First-principles data

1. Mg3CdTe4 in P-43m, Sn on Mg's site, an ordered alloy: DD-RSH-CAM nearest-neighbor Sn-Te distance (charge state +2) 2.76 Å, off-center distance of the Sn dopant, charge state +2 0.01 Å, nearest-neighbor Sn-Te distance (charge state 0) 3.06 Å, off-center distance of the Sn dopant, charge state 0 0.04 Å, nearest-neighbor Sn-Te distance (charge state -1) 3.02 Å, off-center distance of the Sn dopant, charge state -1 1.14 Å